{"compound": "SiO2/GaN(1-100) stack", "system": "O atom (bonded to 1 Si at 1.60 Å and 1 Ga at 1.84 Å with an angle of 124°; 3.5 Å from the defect's centre; 0.7 Å into the amorphous SiO2 from the interface) at an N vacancy with added 2 H (charge 0; spin moment 1 μB; 0.3 Å into the amorphous SiO2 from the interface) in a stack", "method": "PBEsol ΔSCF on HSE06 geometries", "remark": "atoms' shifts narrowly missed their lab check; one small model of the interface; atoms move off their sites; a lower structure may be missing", "O 1s initial-state shift with respect to the average binding energy in the interior of the amorphous SiO2 without the defect [eV]": -0.17, "final-state term in ΔE_B(O 1s), taking the interior mean of the defect-free amorphous SiO2 as zero [eV]": -1.13}
{"compound": "zinc blende CdTe", "system": "Zr substitutional on Cd, net magnetization 0 μB (q = +2), 1 μB (q = +1)", "method": "HISS", "remark": "such values missed their lab check", "spectral width of the emission at T = 0 K (e⁻ capture, initial q = +2) [eV]": 0.16, "emission linewidth at 0 K for hole capture by the +1 charge state [eV]": 0.15}
{"compound": "A-La2O3", "system": "complex of an Y substitutional on La and a Sr substitutional on La, charge 0, spin 1/2, about C1 symmetry, nucleus: La with 7 O at 2.32 to 2.79 Å, 4.77 Å from the atom with the most spin", "method": "HSE06", "remark": "a lower, rearranged state exists; the isotropic part lacks core polarization", "¹³⁹La isotropic hyperfine coupling constant [MHz]": 8.74, "anisotropic ¹³⁹La hyperfine coupling constant b (A∥ = a + 2b) [MHz]": 4.76}
{"compound": "OH-terminated SiO2(101) (α-cristobalite, single silanols, 4.9 OH nm⁻²)", "system": "etch step (*O)3SiF + HF(g) + H2O(g) → (*O)2SiF2 + *OH + H2O(g) (HF breaking the Si-O back bond, with H2O as the proton's relay; biaxially strained by -4%), simulation cell of 1.50 nm²", "method": "transition-state theory on rev-vdW-DF2//r2SCAN+rVV10", "remark": "r2SCAN+rVV10 missed its lab check on barriers; the products lie above the transition state", "log10 of the rate constant in s⁻¹ for passage from the adsorbed state through the TS at 25 °C": -10.5, "log10 of the rate constant in s⁻¹ for passage from the adsorbed state through the TS at 250 °C": -0.9, "log10 of the rate constant in s⁻¹ for passage from the adsorbed state through the TS at 600 °C": 4.2}
{"compound": "Ta(110) (clean surface)", "system": "Cl atom (in Cl3W; bonded to W, and to 3 Ta of the surface; one of 3 alike) of the adsorbed product of the step WCl4* → WCl3* + Cl* (earlier: WCl5 dissociates at its bond to Cl), 0.81 nm⁻² coverage", "method": "r2SCAN ΔSCF on r2SCAN+rVV10 geometries", "remark": "its lab check passed, but had no case like this; the product may have lower forms", "E_B(Cl 2p3/2) (E_F = 0, calibrated to one experimental line) [eV]": 200.13}
{"compound": "wurtzite GaN", "space_group": "P63mc", "system": "Be on Ga's site next to a vacancy of Ga, net spin 2 μB at charge +2 and 1 μB at charge +1", "method": "r2SCAN", "remark": "the same atoms are lower as another defect; this method missed its lab check", "(2+/+) CTL above the VBM [eV]": 0.06, "(2+/+) CTL below the CBM [eV]": 2.30}
{"compound": "HCO adsorbed on Si-terminated Mo3Si(110) precovered with 17.7 Si per nm²", "system": "1.35 nm² cell", "method": "optB88-vdW//rev-vdW-DF2", "remark": "the same calculation in rev-vdW-DF2 missed its lab check on clean surfaces; the surface itself rearranges; the search may have missed a lower arrangement of the layer", "reaction energy to form it from the gases CH4, H2O and H2 [eV]": 1.18, "weakening of adsorption relative to the clean surface (positive if weaker) [eV]": -0.26}
{"compound": "CoAl", "space_group": "Pm-3m, cubic", "system": "one-dimensional strain normal to (111), laterally clamped", "method": "r2SCAN", "remark": "run without spin, though a magnetic state lies lower at the highest stress", "length of the most stretched Co–Al bond at 33% tensile strain [Å]": 3.248, "length of the most stretched Co–Al bond at 36% tensile strain [Å]": 3.321}
{"compound": "alpha-Al2O3", "space_group": "R-3c", "system": "Pt on Al's site, charge -1, spin 1, about C3 symmetry, nucleus: Al with 6 O at 1.81 to 1.99 Å, 3.59 Å from the atom with the most spin, mean of 3 alike", "method": "DD-PBE0 on HSE06 geometries", "remark": "the isotropic part lacks core polarization", "a_iso(²⁷Al) [MHz]": 1.21, "axial part b of the aluminum-27 hyperfine interaction (A∥ = A_iso + 2b) [MHz]": 0.47}
{"compound": "Sn-doped InN (P63mc, 2.78% of In sites substituted, 8.9×10²⁰ cm⁻³)", "system": "periodic charge-neutral doping, pristine r2SCAN lattice constants, SOC not included", "method": "HSE06 on r2SCAN geometries", "remark": "this method missed its lab check", "absorption-edge blueshift of the pristine host in the rigid-band approximation (RBA) at equivalent electron doping [eV]": 1.732, "rigid-band electron optical effective mass of the undoped host at equal carrier density [m0]": 0.383, "unscreened plasmon energy of the undoped host at matched electron density in the rigid-band approximation (RBA) [eV]": 1.79}
{"compound": "amorphous indium-zinc oxide (2:1 In:Zn)", "system": "In atom (neighbours O at 2.06, 2.06, 2.19 and 2.20 Å; nearest metal Zn at 2.73 Å; 1.78 Å from the defect) with the most spin in its sphere at an O vacancy with one H 2.6 Å away (charge 0; as H on metal; the missing O was bonded to 3 In and 1 Zn; the metals nearest to the vacant site are In at 1.8 Å, Zn at 1.9 Å, In at 2.2 Å, In at 2.7 Å and In at 3.4 Å)", "method": "r2SCAN", "remark": "not checked against measurements; a learned potential made the glass; the structure isn't a minimum in HSE06; it may ionize in a larger cell; this method's Ga and In couplings were 30 to 70% too small in two measured radicals; the isotropic part lacks core polarization; this form is never the stable one in HSE06", "¹¹⁵In isotropic hyperfine coupling constant [MHz]": 1736, "smallest-magnitude principal value of the ¹¹⁵In hyperfine tensor [MHz]": 1646, "A_mid(¹¹⁵In) (hyperfine principal value of intermediate magnitude) [MHz]": 1650, "principal ¹¹⁵In hyperfine coupling constant of greatest magnitude [MHz]": 1913}
{"compound": "(Zn, Si) co-doped layered hexagonal Al0.67Sc0.33N with 4.17% Zn and 4.17% Si on the cation sites, layers held flat", "system": "zero stress, one Al28Sc16Si2Zn2N48 special quasirandom structure (SQS)", "method": "HSE06 on r2SCAN+rVV10 geometries", "remark": "this method missed its lab check", "computed band gap (counting any defect levels) [eV]": 2.85}
{"compound": "R3m-phase InGaZnO4 doped on the O site at S/(S + O) = 2.78 at.% (1.4×10²¹ S atoms/cm³)", "system": "Ga and Zn each in their own layers, supercell of neutral dopants, m dopant site with 1 Ga and 3 Zn nearest neighbors, lattice constants from undoped r2SCAN, SOC not included", "method": "TASK on r2SCAN geometries", "remark": "not checked against measurements; another form is close in energy, and other methods may prefer it", "doped-to-undoped conduction band velocity ratio at the filling level for one electron per dopant, corrected for supercell band folding": 1, "retained spectral weight (unfolded conduction band, at the level for 1 electron/dopant) [%]": 97, "projection of the conduction band onto S atoms at the Fermi energy for one electron per dopant atom [%]": 1.4, "conduction-band character from the original atom on the dopant site before substitution, at the one-electron-per-dopant Fermi level [%]": 1.1}
{"compound": "amorphous phosphosilicate with a 1:8 phosphorus-to-silicon atom ratio (represented by Si32P4O74)", "system": "reaction P=O + H2 → P(H)-OH of one molecule with one P=O bond, for one 1.45 Å P=O bond chosen for a low-energy transition state, attacked P bonded to 4 O, double-bonded O to 1 P", "method": "PBE0-D3(BJ) on r2SCAN+rVV10 geometries", "remark": "not checked against measurements; the glass is a bond-switching model", "relative energy ΔE of the reactant complex (free gas + empty glass = 0) [eV]": 0.14}
{"compound": "Pca2₁ ZrO2 with 6.25% Sn on the cation sites", "system": "(001) film, ε_xx = ε_yy = +2%, single SQS cell (Zr30Sn2O64)", "method": "r2SCAN", "remark": "not checked against measurements", "mean static dielectric constant at fixed strain": 28.1, "out-of-plane static dielectric constant at fixed strain": 30.6, "mean electronic dielectric constant": 4.97, "static dielectric constant for E ∥ a (long axis), clamped cell": 21.0, "constant-strain static dielectric constant, b-axis component": 32.6, "ε_c at fixed strain (static, polar axis)": 30.6}
{"compound": "aqueous HF2⁻ cleavage of the Sn-O bond in Sn(OH)3-OGa(OH)2(H2O), a cluster model of an oxide of In, Ga, Zn or Sn (e.g. IGZO, ITO)", "system": "extra explicit waters: 3, etchant: 1 M, path: new group binds to the metal first", "method": "B3LYP-D4/C-PCM", "remark": "this method missed its lab check; the metal has fewer neighbors than in many solids, so may react far more easily than its film; the metal may hold too few waters; ωB97M-V's barriers on metals are below measured ones; forms with a further bridge, which can be much lower, were left out", "Gibbs energy change at 25 °C on going from the structure at the foot of the ωB97M-V barrier to the one at its top [kJ mol⁻¹]": 35.5}
{"compound": "tungstenite (WS2)", "space_group": "P6_3/mmc, hexagonal", "system": "complex of H in an interstitial position and a Nb substitutional on W, 2H stacking, cell parameters taken from experiment, defect charge 0", "method": "r2SCAN", "mean Bader charge per atom for 4 S atoms lying 2.3 Å from the defect center [e]": -0.70, "mean Bader charge per atom for 2 W atoms lying 2.4 Å from the defect center [e]": 1.44, "mean net Bader charge of 2 sulfur atoms located 3.2 Å from the center of the defect (algebraically lower of 2 site types there) [e]": -0.72, "average Bader charge of 2 S atoms 3.2 Å from the defect center (higher-valued of 2 types at that distance) [e]": -0.65, "mean Bader charge per atom for 2 W atoms lying 3.3 Å from the defect center [e]": 1.35, "mean Bader charge per atom for 2 W atoms lying 4.0 Å from the defect center [e]": 1.33}
{"compound": "reaction of adsorbed Al(CH3)3 with adsorbed ZrF4 to adsorbed Al(CH3)3F and adsorbed ZrF3 on Al-terminated D0₂₃-ZrAl3(110)", "method": "optB88-vdW//rev-vdW-DF2", "remark": "this method puts whole depositions too far uphill", "energy of reaction with all species adsorbed separately [eV]": 0.87}
{"compound": "Ag at one Si site 0.6 Å deep in the Si-terminated hexagonal MoSi2(10-11) slab", "method": "r2SCAN+rVV10 on rescaled rev-vdW-DF2 geometries", "remark": "the same calculation in rev-vdW-DF2 missed its lab check on pure metals", "ΔE_sub (Ag from Ag(s), Si to Si(s)) [eV]": 1.03, "segregation energy ΔE_seg referenced to a like site 4.5 Å beneath the surface (negative values favour this site) [eV]": -1.67}
{"compound": "amorphous indium-zinc oxide (1:1 In:Zn)", "system": "O atom (bonded to 2 In and 2 Zn; 3.13 Å from the defect) at interstitial H (charge -1; as H on metal; nearest metals Zn at 1.7 Å, In at 1.9 Å, Zn at 2.9 Å, Zn at 3.3 Å and Zn at 3.4 Å)", "method": "LAK on r2SCAN geometries", "remark": "such values missed their lab check; a learned potential made the glass; usually not the lowest form at this charge; includes a lasting rearrangement of the glass", "C_Q(¹⁷O) [MHz]": -2.40}
{"compound": "ScAl7N8", "space_group": "Cm, monoclinic", "system": "Ir substitutional on Al, ordered alloy, Wyckoff position 2a, coordinated by 4 N at an average distance of 1.91 Å, chemical potentials referenced to the elemental phases", "method": "HSE06", "remark": "a hybrid suits this metal reservoir poorly; not checked against measurements", "ΔE_f(q = -2) with the Fermi energy at the VBM [eV]": 13.88, "ΔE_f(q = -3) with the Fermi energy at the VBM [eV]": 18.61, "ΔE_f(q = -4) with the Fermi energy at the VBM [eV]": 23.80}
{"compound": "interstitial O near the interface of amorphous HfO2 on monolayer WS2", "system": "0.3 Å into the monolayer WS2 from interface 1, bonded to 3 Hf at charge +1, bonded to 3 Hf at charge -2", "method": "HSE06+D3(BJ)", "remark": "one site in one model; includes a wider rearrangement of the stack; the defect moves or rebonds away from this site; not converged with the cell's size; its depth differs with its charge; this method missed its lab check; includes rebonding", "ΔQ between the relaxed geometries of charge states 0 and -2 [amu^½ Å]": 16.8}
{"compound": "diffusion of the Al self-interstitial along the coincidence interface of RuAl(110) with O-terminated α-quartz SiO2(0001)", "system": "near-coincidence 10:6 cell, rotated through 0°, SiO2 layer under 1.1% and -1% in-plane strain", "method": "RPBE", "remark": "the same calculation in r2SCAN missed its lab check; an idealized interface; not relaxed in its magnetic state; the defect's lowest form includes an antisite, and might come apart; the interface was relaxed in a higher electronic state", "E_segr vs the same defect in bulk RuAl (<0 = bound) [eV]": -5.02}
{"compound": "cubic Y2O3", "space_group": "Ia-3", "system": "Al on Y's site next to N on O's site, in its lowest form at each charge", "method": "HSE06", "remark": "not checked against measurements", "defect relaxation volume in charge state +2 at E_F = E_VBM [Å^3]": -3.4, "relaxation volume of the defect with charge +2, electron chemical potential at the CBM [Å^3]": 5.9}